Computed values

We ran r2SCAN+rVV10 on orthorhombic CaZrO3 and found that its theoretical density is 4.65 g/cm³, its energy relative to competing phases is -20 meV per atom and its cohesive energy is 7.00 eV per atom. Experiment gives CaZrO3 (Pnma) a density of 4.621 g/cm³ (perovskite type, X-ray cell volume).
When KLa2H2S2 in R-3m is calculated with r²SCAN, the theoretical density is 3.93 g/cm³, the energy relative to competing phases is 32 meV per atom, the cohesive energy is 4.31 eV per atom and the DOS at E_F is 0.18 per eV per atom.
We ran r²SCAN on scheelite-type YTaO4 and found that its theoretical density is 7.48 g/cm³, its energy relative to competing phases is 18 meV per atom and its cohesive energy is 7.42 eV per atom. In experiments on YTaO4 (phase not stated), the density is 7.5 g/cm³ (Nb-activated phosphor).
We ran r2SCAN+D4 on trigonal Zn2SbI in P-3m1, no. 164 and found that its theoretical density is 5.10 g/cm³ and its DOS at E_F is 0.072 per eV per atom.